{"formula": "Pd7B3", "sg": "P63mc", "case": "interstitial O", "xc": "r²SCAN", "remark": "with the framework broken", "binding energy of a single interstitial O atom [eV]": 0.60}
{"formula": "intermetallic Hf3Sn", "sg": "I4/mmm", "case": "interstitial oxygen", "xc": "r²SCAN", "binding energy of a single interstitial O atom [eV]": 5.00, "ΔV_rel(O_i) [Å^3]": 4.5, "M_tot(host cell + one O atom) − M_tot(host cell) [μB]": 0.00}
{"formula": "Sr6CaHf(BO3)6", "sg": "R-3", "case": "interstitial O", "xc": "r²SCAN", "binding energy of a single interstitial O atom [eV]": -1.19, "ΔV_rel(O_i) [Å^3]": 13.4, "M_tot(host cell + one O atom) − M_tot(host cell) [μB]": 0.00}
{"formula": "HgBiAs", "sg": "P3m1", "case": "interstitial O", "xc": "r2SCAN+rVV10", "binding energy of a single interstitial O atom [eV]": 1.18, "ΔV_rel(O_i) [Å^3]": 17.0, "M_tot(host cell + one O atom) − M_tot(host cell) [μB]": 0.00}
{"formula": "Zr6CoBi2", "sg": "P-62m", "case": "interstitial O", "xc": "r²SCAN", "binding energy of a single interstitial O atom [eV]": 4.61, "ΔV_rel(O_i) [Å^3]": 11.0, "M_tot(host cell + one O atom) − M_tot(host cell) [μB]": 0.53}
{"formula": "copper silicide (Cu8Si)", "sg": "I4/mmm", "case": "interstitial oxygen", "xc": "r²SCAN", "binding energy of a single interstitial O atom [eV]": 0.79, "ΔV_rel(O_i) [Å^3]": 11.9, "M_tot(host cell + one O atom) − M_tot(host cell) [μB]": 0.00}
{"formula": "hafnium arsenide (Hf7As4)", "sg": "C2/m", "case": "interstitial oxygen", "xc": "r²SCAN", "binding energy of a single interstitial O atom [eV]": 4.55, "ΔV_rel(O_i) [Å^3]": 8.9, "M_tot(host cell + one O atom) − M_tot(host cell) [μB]": -3.57}
{"formula": "iron oxide (Fe2O3)", "sg": "Ia-3", "case": "native oxygen interstitial", "xc": "r2SCAN+U", "binding energy of a single interstitial O atom [eV]": -1.57, "ΔV_rel(O_i) [Å^3]": 8.0, "M_tot(host cell + one O atom) − M_tot(host cell) [μB]": 0.00, "magnitude of the volume change on inserting one O atom [Å^3]": 7.98}
{"formula": "intermetallic TaW7", "sg": "Im-3m", "case": "interstitial oxygen", "xc": "BEEF-vdW", "binding energy of a single interstitial O atom [eV]": -0.48, "ΔV_rel(O_i) [Å^3]": 10.0, "M_tot(host cell + one O atom) − M_tot(host cell) [μB]": 0.00}
{"formula": "niobium sulfide (Nb14S5)", "sg": "Pnma", "case": "interstitial oxygen", "xc": "PBEsol", "binding energy of a single interstitial O atom [eV]": 3.28, "ΔV_rel(O_i) [Å^3]": 4.9, "M_tot(host cell + one O atom) − M_tot(host cell) [μB]": 0.00}
{"formula": "TaNb4C4", "sg": "I4/m", "case": "interstitial O", "xc": "r²SCAN", "binding energy of a single interstitial O atom [eV]": 2.78, "ΔV_rel(O_i) [Å^3]": 1.9, "M_tot(host cell + one O atom) − M_tot(host cell) [μB]": 0.00}
{"formula": "titanium vanadium carbide (Ti2V3C4)", "sg": "C2/m", "case": "interstitial oxygen", "xc": "r²SCAN", "binding energy of a single interstitial O atom [eV]": 4.53, "ΔV_rel(O_i) [Å^3]": 1.5, "M_tot(host cell + one O atom) − M_tot(host cell) [μB]": 0.00}
{"formula": "titanium gallium carbide (Ti8GaC4)", "sg": "I4/m", "case": "interstitial oxygen", "xc": "r²SCAN", "binding energy of a single interstitial O atom [eV]": 5.02, "ΔV_rel(O_i) [Å^3]": 0.7, "M_tot(host cell + one O atom) − M_tot(host cell) [μB]": 0.00}
{"formula": "perovskite YRuO3", "case": "native oxygen interstitial", "xc": "r²SCAN", "binding energy of a single interstitial O atom [eV]": -1.42, "ΔV_rel(O_i) [Å^3]": 6.3, "M_tot(host cell + one O atom) − M_tot(host cell) [μB]": 0.00}
{"formula": "zirconium gallium carbide (Zr3GaC)", "sg": "Cmcm", "case": "interstitial oxygen", "xc": "r²SCAN", "binding energy of a single interstitial O atom [eV]": 4.78, "ΔV_rel(O_i) [Å^3]": 6.5, "M_tot(host cell + one O atom) − M_tot(host cell) [μB]": 0.00}
{"formula": "barium palladium antimonide (Ba2Pd9Sb3)", "sg": "C2/c", "case": "interstitial oxygen", "xc": "r²SCAN", "binding energy of a single interstitial O atom [eV]": 1.65, "ΔV_rel(O_i) [Å^3]": 10.8, "M_tot(host cell + one O atom) − M_tot(host cell) [μB]": 0.00}
{"formula": "scandium tantalum nitride (Sc5TaN6)", "sg": "C2/m", "case": "interstitial oxygen", "xc": "PBEsol", "binding energy of a single interstitial O atom [eV]": -0.10, "ΔV_rel(O_i) [Å^3]": 13.0, "M_tot(host cell + one O atom) − M_tot(host cell) [μB]": 0.00}
{"formula": "intermetallic MnNi7", "sg": "Fm-3m", "case": "interstitial oxygen", "xc": "r²SCAN", "binding energy of a single interstitial O atom [eV]": 0.06, "ΔV_rel(O_i) [Å^3]": 10.1, "M_tot(host cell + one O atom) − M_tot(host cell) [μB]": 1.09}
{"formula": "C1 Hf5 N4", "sg": "R-3m", "case": "interstitial oxygen", "xc": "r²SCAN", "binding energy of a single interstitial O atom [eV]": 1.18, "ΔV_rel(O_i) [Å^3]": 12.2, "M_tot(host cell + one O atom) − M_tot(host cell) [μB]": 0.00}
{"formula": "As2 Te1 Y3", "sg": "P-3m1", "case": "interstitial oxygen", "xc": "r2SCAN+rVV10", "binding energy of a single interstitial O atom [eV]": 3.60, "ΔV_rel(O_i) [Å^3]": 12.8, "M_tot(host cell + one O atom) − M_tot(host cell) [μB]": 0.00}
{"formula": "intermetallic FeCo4Ga", "sg": "C2/m", "case": "interstitial oxygen", "xc": "r²SCAN", "binding energy of a single interstitial O atom [eV]": -0.26, "ΔV_rel(O_i) [Å^3]": 12.8, "M_tot(host cell + one O atom) − M_tot(host cell) [μB]": 1.18}
{"formula": "α-Zr5Si4", "case": "interstitial oxygen", "xc": "PBEsol", "binding energy of a single interstitial O atom [eV]": 3.43, "ΔV_rel(O_i) [Å^3]": 7.1, "M_tot(host cell + one O atom) − M_tot(host cell) [μB]": 0.00}
{"formula": "Ni2Si3", "sg": "P63/mmc", "case": "interstitial O", "xc": "r²SCAN", "remark": "with the framework broken", "binding energy of a single interstitial O atom [eV]": 1.44}
{"formula": "yttrium zirconium nitride (Y2Zr2N3)", "sg": "C2/m", "case": "interstitial oxygen", "xc": "r²SCAN", "binding energy of a single interstitial O atom [eV]": 5.44, "ΔV_rel(O_i) [Å^3]": -4.7, "M_tot(host cell + one O atom) − M_tot(host cell) [μB]": 0.00}
{"formula": "C3 Ca4 N2 Ni3", "sg": "C2/m", "case": "interstitial oxygen", "xc": "r²SCAN", "binding energy of a single interstitial O atom [eV]": 4.43, "ΔV_rel(O_i) [Å^3]": 26.3, "M_tot(host cell + one O atom) − M_tot(host cell) [μB]": 0.00}
{"formula": "hafnium titanium nitride (Hf2Ti3N4)", "sg": "P-3m1", "case": "interstitial oxygen", "xc": "revTPSS", "binding energy of a single interstitial O atom [eV]": 4.61, "ΔV_rel(O_i) [Å^3]": 1.7, "M_tot(host cell + one O atom) − M_tot(host cell) [μB]": 0.00}
{"formula": "zirconium gallium oxide (Zr3GaO)", "sg": "Cmcm", "case": "native oxygen interstitial", "xc": "r²SCAN", "binding energy of a single interstitial O atom [eV]": 4.41, "ΔV_rel(O_i) [Å^3]": 7.2, "M_tot(host cell + one O atom) − M_tot(host cell) [μB]": 0.00}
{"formula": "Hf6C5", "sg": "C2/m", "case": "interstitial O", "xc": "r²SCAN", "binding energy of a single interstitial O atom [eV]": 5.76, "ΔV_rel(O_i) [Å^3]": -2.0, "M_tot(host cell + one O atom) − M_tot(host cell) [μB]": 0.00}
{"formula": "scandium nickel silicide (Sc5Ni4Si6)", "sg": "Immm", "case": "interstitial oxygen", "xc": "r²SCAN", "binding energy of a single interstitial O atom [eV]": 3.34, "ΔV_rel(O_i) [Å^3]": 7.3, "M_tot(host cell + one O atom) − M_tot(host cell) [μB]": 0.00}
{"formula": "intermetallic LaTi2Rh2", "sg": "I4/mmm", "case": "interstitial oxygen", "xc": "r²SCAN", "binding energy of a single interstitial O atom [eV]": 3.78, "ΔV_rel(O_i) [Å^3]": 4.6, "M_tot(host cell + one O atom) − M_tot(host cell) [μB]": 0.00}
{"formula": "zirconium cobalt germanide (Zr3Co2Ge3)", "sg": "Cmcm", "case": "interstitial oxygen", "xc": "r²SCAN", "binding energy of a single interstitial O atom [eV]": 4.61, "ΔV_rel(O_i) [Å^3]": 5.2, "M_tot(host cell + one O atom) − M_tot(host cell) [μB]": 0.91}